Computed values

Zn5S4Te in I-4m2; PBEsol+D3; E_form: -0.69 eV per atom
IrRh7 in Fm-3m; GGA-PBEsol; Poisson's ratio (Voigt–Reuss–Hill average): 0.249; polycrystalline longitudinal elastic wave velocity vl: 6.311 km s⁻¹; polycrystalline transverse sound velocity: 3.649 km s⁻¹; Debye temperature derived from elastic moduli: 505.6 K